Simulation summary

According to HSE12s, B2 RhGa [Pm-3m, no. 221] (remark: without LO-TO splitting) has a highest phonon wavenumber at q = 0 (without LO–TO splitting) of 190 cm-1.
According to PET-OMAD-S (machine-learned potential), monoclinic ordered Mg0.25Zn0.5Cd0.25S0.75Se0.25 [Cm, no. 8] has a shear modulus (VRH average) of 22.70 GPa, an E_Hill of 60.80 GPa, an ω_max(Γ) of the simulation cell of 331.6 cm-1, an energy relative to the composition-weighted average of MgCd3S3Se and MgZn3S3Se in their Cm forms of 8.748 meV per atom, a Poisson's ratio (Hill) of 0.339 and an isotropic aggregate VP of 4.732 km s⁻¹.
According to LDA+SOC, YPd5Sn [P4/mmm] has an electronic density of states near the Fermi level (within about 0.2 eV) of 0.193 states/eV per atom.
At the rVV10 level, rhombohedral PbHgSe2 [R3m, no. 160] shows a theoretical direct gap Eg,dir of 0.786 eV.